Task: estimate the CCSD(T)//ωB97X-D3(BJ) result for the gas-phase dissociative ionization e⁻ + TeEtCl → TeEt + Cl⁺ + 2 e⁻ (remark: not checked against measurements).
Answer: thermochemical threshold E<sub>th</sub>(0 K) 15.54 eV

Task: estimate the ωB97M-V//ωB97X-D3(BJ) result for the gas-phase dissociative electron attachment e⁻ + Hnacnac → CH3NC(CH3)CHCCH3 + NHMe⁻ (parent molecule: N,N'-dimethyl-2,4-pentanediimine (enamine)) (remark: not checked against measurements).
Answer: thermochemical threshold E<sub>th</sub>(0 K) 4.05 eV

Q: What does ωB97M-V//ωB97X-D3(BJ) give for the gas-phase ion-pair formation e⁻ + nPrNH2 → C2H5⁻ + CH2NH2⁺ + e⁻ (parent molecule: propylamine) (remark: not checked against measurements)?
A: The thermochemical threshold E<sub>th</sub>(0 K) is 9.88 eV.

Task: estimate the CCSD(T)//ωB97X-D3(BJ) result for the gas-phase dissociative electron attachment e⁻ + NI2 → NI⁻ (as loosely held pieces) + I (remark: not checked against measurements).
Answer: thermochemical threshold E<sub>th</sub>(0 K) -0.22 eV

Task: estimate the CCSD(T)//ωB97X-D3(BJ) result for gas-phase dissociative attachment (e + Sn(NH<sub>2</sub>) → NH<sub>2</sub> + Sn⁻) (remark: not checked against measurements).
Answer: thermochemical threshold E<sub>th</sub>(0 K) 1.77 eV

Q: What does PBE0-D3(BJ)//ωB97X-D3(BJ) give for the gas-phase dissociative electron attachment e⁻ + ZnCl(Me-amd) → ZnCl⁻ + Me-amd (Me-amd: N,N'-dimethylacetamidinato) (remark: not checked against measurements)?
A: The thermochemical threshold E<sub>th</sub>(0 K) is 1.50 eV.

Task: estimate the ωB97M-V//ωB97X-D3(BJ) result for the gas-phase dissociative electron attachment e⁻ + Si(NH2)(NMe2) → Si(NH2)⁻ + NMe2 (remark: not checked against measurements; a ground state's spin is unsure).
Answer: thermochemical threshold E<sub>th</sub>(0 K) 3.85 eV

Task: estimate the r2SCAN-D4//ωB97X-D3(BJ) result for the gas-phase dissociative electron attachment e⁻ + InMe2(tBu) → InMe(tBu) + CH3⁻ (remark: not checked against measurements).
Answer: thermochemical threshold E<sub>th</sub>(0 K) 2.45 eV

Task: estimate the ωB97M-V//ωB97X-D3(BJ) result for the gas-phase dissociative electron attachment e⁻ + Ni(CO)(N2) → Ni(N2)⁻ (as loosely held pieces) + CO (remark: not checked against measurements; unsure, as CCSD(T) disagrees; the double hybrid and the other functionals disagree).
Answer: thermochemical threshold E<sub>th</sub>(0 K) 1.22 eV

Q: What does ωB97M-V//ωB97X-D3(BJ) give for electron-impact ion-pair formation from gas-phase Si(CF<sub>3</sub>)Cl<sub>3</sub> producing SiCl<sub>3</sub>⁻ and CF<sub>3</sub>⁺ (remark: not checked against measurements)?
A: The thermochemical threshold E<sub>th</sub>(0 K) is 9.60 eV.

Task: estimate the B2GP-PLYP-D3(BJ)//ωB97X-D3(BJ) result for the gas-phase dissociative ionization e⁻ + Ru(EtCp)Me → Ru(EtCp) + CH3⁺ + 2 e⁻ (remark: not checked against measurements).
Answer: thermochemical threshold E<sub>th</sub>(0 K) 12.80 eV

Q: What does r2SCAN-D4//ωB97X-D3(BJ) give for the gas-phase dissociative ionization e⁻ + Sn(iPr)(NMe2) → Sn(NMe2) + iPr⁺ + 2 e⁻ (remark: not checked against measurements)?
A: The thermochemical threshold E<sub>th</sub>(0 K) is 9.24 eV.

Task: estimate the PBE0-D3(BJ)//ωB97X-D3(BJ) result for the gas-phase dissociative ionization e⁻ + Si(allyl)Cl3 → Si(allyl)Cl2⁺ + Cl + 2 e⁻ (remark: not checked against measurements).
Answer: thermochemical threshold E<sub>th</sub>(0 K) 11.68 eV

Q: What does r2SCAN-D4//ωB97X-D3(BJ) give for the Ir(N<sub>2</sub>)⁺ + CO + 2e⁻ channel in electron ionization of gas-phase Ir(CO)(N<sub>2</sub>) (remark: not checked against measurements)?
A: The thermochemical threshold E<sub>th</sub>(0 K) is 11.66 eV.

Task: estimate the B2GP-PLYP-D3(BJ)//ωB97X-D3(BJ) result for the gas-phase dissociative electron attachment e⁻ + SnF3(NH2) → SnF3 + NH2⁻ (remark: not checked against measurements).
Answer: thermochemical threshold E<sub>th</sub>(0 K) 2.44 eV

Q: What does B2GP-PLYP-D3(BJ)//ωB97X-D3(BJ) give for the gas-phase dissociative ionization e⁻ + SiCl3(Me-amd) → SiCl3 + Me-amd⁺ (rearranged) + 2 e⁻ (Me-amd: N,N'-dimethylacetamidinato) (remark: not checked against measurements)?
A: The thermochemical threshold E<sub>th</sub>(0 K) is 12.54 eV.

Q: What does r2SCAN-D4//ωB97X-D3(BJ) give for the gas-phase dissociative electron attachment e⁻ + HiPr-fmd → CH3CHNHCHNCH(CH3)2 + CH3⁻ (parent molecule: N,N'-diisopropylformamidine) (remark: not checked against measurements)?
A: The thermochemical threshold E<sub>th</sub>(0 K) is 3.19 eV.

Q: What does ωB97M-V//ωB97X-D3(BJ) give for ion-pair production in the gas phase (e + ScH<sub>2</sub>(OH) → ScH(OH)⁺ + H⁻ + e) (remark: not checked against measurements)?
A: The thermochemical threshold E<sub>th</sub>(0 K) is 8.60 eV.

Task: estimate the r2SCAN-D4//ωB97X-D3(BJ) result for the gas-phase dissociative electron attachment e⁻ + FeH2(CO)2 → FeH(CO)2⁻ + H (remark: not checked against measurements).
Answer: thermochemical threshold E<sub>th</sub>(0 K) 0.49 eV

Task: estimate the PBE0-D3(BJ)//ωB97X-D3(BJ) result for electron-impact ion-pair formation from gas-phase HfF<sub>4</sub>(AsH<sub>3</sub>) producing HfF<sub>4</sub>⁻ and AsH<sub>3</sub>⁺ (remark: not checked against measurements).
Answer: thermochemical threshold E<sub>th</sub>(0 K) 9.60 eV

Q: What does ωB97M-V//ωB97X-D3(BJ) give for the gas-phase dissociative ionization e⁻ + Ru(EtCp)(CO)2 → Ru(EtCp)(CO) + CO⁺ + 2 e⁻ (remark: not checked against measurements)?
A: The thermochemical threshold E<sub>th</sub>(0 K) is 16.33 eV.

Q: What does B2GP-PLYP-D3(BJ)//ωB97X-D3(BJ) give for electron-impact cracking of SnH<sub>3</sub>(NiPr<sub>2</sub>) gas to SnH<sub>2</sub>(NiPr<sub>2</sub>)⁺ + H + 2e⁻ (remark: not checked against measurements)?
A: The thermochemical threshold E<sub>th</sub>(0 K) is 9.17 eV.

Q: What does B2GP-PLYP-D3(BJ)//ωB97X-D3(BJ) give for the gas-phase dissociative ionization e⁻ + AsH2(NMe2) → AsH2⁺ + NMe2 + 2 e⁻ (remark: not checked against measurements)?
A: The thermochemical threshold E<sub>th</sub>(0 K) is 11.63 eV.

Q: What does ωB97M-V//ωB97X-D3(BJ) give for the gas-phase dissociative ionization e⁻ + CMe4 → CH2tBu⁺ (rearranged) + H + 2 e⁻ (parent molecule: neopentane)?
A: The thermochemical threshold E<sub>th</sub>(0 K) is 10.71 eV.

Task: estimate the PBE0-D3(BJ)//ωB97X-D3(BJ) result for dissociative electron attachment to gas-phase CF<sub>2</sub>ClCF<sub>2</sub>Cl yielding Cl⁻ and CF<sub>2</sub>ClCF<sub>2</sub> (parent molecule: 1,2-dichlorotetrafluoroethane) (remark: not checked against measurements).
Answer: thermochemical threshold E<sub>th</sub>(0 K) -0.06 eV

Task: estimate the ωB97M-V//ωB97X-D3(BJ) result for the dissociative (e,2e) reaction of gas-phase SnH<sub>3</sub>(CF<sub>3</sub>) leading to neutral SnH<sub>2</sub>(CF<sub>3</sub>) and the H⁺ ion (remark: not checked against measurements).
Answer: thermochemical threshold E<sub>th</sub>(0 K) 16.67 eV

Q: What does r2SCAN-D4//ωB97X-D3(BJ) give for the gas-phase dissociative ionization e⁻ + GaH3(NMe3) → GaH2(NMe3) + H⁺ + 2 e⁻ (remark: not checked against measurements)?
A: The thermochemical threshold E<sub>th</sub>(0 K) is 17.06 eV.

Q: What does r2SCAN-D4//ωB97X-D3(BJ) give for the gas-phase dissociative electron attachment e⁻ + 4-FC6H4NH2 → C6H6N (SMILES Nc1cc[c]cc1) + F⁻ (parent molecule: 4-fluoroaniline) (remark: not checked against measurements)?
A: The thermochemical threshold E<sub>th</sub>(0 K) is 2.01 eV.

Task: estimate the B2GP-PLYP-D3(BJ)//ωB97X-D3(BJ) result for the gas-phase dissociative ionization e⁻ + Al(NEtMe)3 → Al(NEtMe)2⁺ + NEtMe + 2 e⁻ (remark: not checked against measurements).
Answer: thermochemical threshold E<sub>th</sub>(0 K) 9.60 eV

Q: What does r2SCAN-D4//ωB97X-D3(BJ) give for the gas-phase dissociative electron attachment e⁻ + YCl3(NHMe2) → YCl2(NHMe2)⁻ + Cl (remark: not checked against measurements)?
A: The thermochemical threshold E<sub>th</sub>(0 K) is 5.19 eV.

Task: estimate the r2SCAN-D4//ωB97X-D3(BJ) result for the Br⁺ + I + 2e⁻ channel in the electron ionization of gas-phase IBr (remark: not checked against measurements).
Answer: thermochemical threshold E<sub>th</sub>(0 K) 13.60 eV

Task: estimate the r2SCAN-D4//ωB97X-D3(BJ) result for the dissociative (e,2e) reaction of gas-phase GeHCl leading to neutral GeCl and the H⁺ ion (remark: not checked against measurements).
Answer: thermochemical threshold E<sub>th</sub>(0 K) 16.32 eV